Computed values

| Formula | Space group | System | Method | Remark | Energy of substitution [eV] |
|---|---|---|---|---|---|
| ScZr5N6 | C2/m, #12 | zirconium-site hafnium (site 3 of 3), 1 out of 15 | TM | doubtful: it includes the strain energy of another functional's geometry | -0.06 |
| MoCS | Cmc2_1, #36 | sulfur-site phosphorus, 1 out of 12 | BLYP | doubtful: it includes the strain energy of another functional's geometry | -0.47 |
| black phosphorus | Cmce, #64 | substitutional nitrogen impurity, 1 out of 24 | HSE06+D3(BJ) | doubtful: it includes the strain energy of another functional's geometry | 0.76 |
| cubic perovskite strontium metasilicate | - | silicon-site tin, 1 out of 8 | rev-vdW-DF2 | doubtful: it includes the strain energy of another functional's geometry | 3.94 |
| TaMoFe4 | F-43m, #216 | molybdenum-site tungsten, 1 out of 4 | r²SCAN | - | 0.06 |
| BeAg2SnS4 | I-4, #82 | tin-site germanium, 1 out of 4 | r²SCAN | - | 0.15 |
| ordered In0.375Al0.625P | R3m, #160 | aluminum-site nickel (site 4 of 5), 1 out of 20 | r²SCAN | - | 2.63 |
| La2AuCu4Si3 | C222, #21 | silicon-site gallium (5-fold site), 1 out of 9 | HSE | doubtful: it includes the strain energy of another functional's geometry | 0.31 |
| L12 Pd3Sn | - | palladium-site iridium, 1 out of 24 | MACE-MPA-0+D3(BJ) (machine-learned potential) | - | 1.11 |
| Pt7Ag5 | Cm, #8 | platinum-site zinc (site 5 of 7), 1 out of 21 | HSE | doubtful: it includes the strain energy of another functional's geometry | -1.22 |
| CaRh3Ga2 | P6/mmm, #191 | gallium-site lead, 1 out of 12 | r²SCAN | - | 1.60 |
| GaAl2N2P | P1, #1 | aluminum-site tin (site 3 of 4), 1 out of 8 | PBEsol+D3(BJ) | doubtful: it includes the strain energy of another functional's geometry | 2.81 |
| In2Al5P3As4 | R3m, #160 | phosphorus-site tin (next to 4 Al), 1 out of 9 | r²SCAN | - | 2.75 |
| ordered In1.5Ga1.5Se4 | R-3m, #166 | selenium-site sulfur (next to 2 Ga and 2 In), 1 out of 16 | HSE | - | -0.04 |
| Hf2Ti6C5 | Cm, #8 | hafnium-site molybdenum (4-fold site), 1 out of 4 | r²SCAN | - | 0.72 |
| Nb4Al2CN | P-3m1, #164 | niobium-site bismuth (next to 3 C), 1 out of 16 | PET-OMAD-S (machine-learned potential) | - | 4.84 |